Calculations on orthorhombic Ba3Ge2Si2 in Immm with r²SCAN yield a distance from silicon to the furthest atom in its first coordination sphere of 2.495 Å.
Calculations on monoclinic ordered Sn0.45Ge0.15Si0.4 in C2 (ε_[001] = -1%, uniaxial) with r²SCAN yield a distance from silicon to the furthest atom in its first coordination sphere of 2.611 Å and a mean ε_trans of 0.290 %.
Calculations on orthorhombic PdNiPtSi2 in Pmc2_1 with r²SCAN yield a distance from silicon to the furthest atom in its first coordination sphere of 2.904 Å.
With r²SCAN, we obtain for orthorhombic Ti4MoGeSi2 in Imm2 (-1.2% (001) biaxial strain) a distance from silicon to the furthest atom in its first coordination sphere of 2.895 Å and an out-of-plane strain normal to (001) of 1.307 %.
With HSE06+D3, we obtain for monoclinic GeCl3F3Si in C2/m (at 2 GPa) a distance from silicon to the furthest atom in its first coordination sphere of 2.002 Å and a relative change in volume ΔV/V_0 of -16.36 %.
With r²SCAN, we obtain for Zr3Co4Si4 in Immm (-1.6% biaxial strain in the (001) plane) a distance from silicon to the furthest atom in its first coordination sphere of 2.768 Å and an out-of-plane strain normal to (001) of 1.000 %.
Calculations on orthorhombic BaSi2 (+3.6% (100) biaxial strain) with r²SCAN yield a distance from silicon to the furthest atom in its first coordination sphere of 2.413 Å and an out-of-plane strain normal to (100) of -2.747 %.
Calculations on coesite (SiO2) (+2% (100) biaxial strain) with r²SCAN yield a distance from silicon to the furthest atom in its first coordination sphere of 1.630 Å and an out-of-plane strain normal to (100) of -0.983 %.